Simulation summary

Task: estimate the vdW-DF3-opt2 result for Si₄C₃Ge (space group No. 121).
Answer: mean atomic volume 13 A^3/atom

Task: estimate the DFT (PBEsol) result for scheelite SrWO₄ (space group No. 88) (+1.5% axial strain in the [110] direction).
Answer: elastic strain energy 0.920 meV per atom and uniaxial stress σ (positive in tension) 1.348 GPa